compound; space group; theory; formation energy [eV/atom]
CsYHf₂Zr₂N₆; P3̄m1, trigonal; DFT (PBEsol); -1.6
Mg3CdSe4; I-42m; r2SCAN+rVV10; -1.3
LaHfN₂; P6₃/mmc, hexagonal; r2SCAN meta-GGA; -1.6
Ge₂ClF₃; P2₁3, cubic; r2SCAN+rVV10; -1.9
Bi2Ge2S5; P-3m1; vdW-DF3-opt2; -0.3
KGa₅Ge₃Si₁₂Se₄; P3̄m1, trigonal; r2SCAN+rVV10; -0.3
ZnBe₂S₃; Cmc2₁, orthorhombic; HSE06 hybrid DFT; -1.1
AgScTe₂; P3m1, trigonal; r2SCAN+rVV10; -0.9